Simulation summary

CuB3SeS3 (space group Immm) was studied in DFT-r2SCAN, where its lattice thermal conductivity along b at 300 K by the Boltzmann equation in r2SCAN equals 10.52 W/(m K), its lattice thermal conductivity along c at 300 K by the Boltzmann equation in r2SCAN equals 2.55 W/(m K), its free path beyond which half of the heat is carried at 300 K by the Boltzmann equation in r2SCAN equals 16.4 nm, its mean lattice thermal conductivity with one isotope of each element at 300 K by the Boltzmann equation in r2SCAN equals 5.78 W/(m K), its share of the heat-carrying phonons' scattering that is by four-phonon collisions at 300 K by the Boltzmann equation in r2SCAN equals 10.2 % and its lattice thermal conductivity in its best direction at 300 K by the Boltzmann equation in r2SCAN equals 10.52 W/(m K).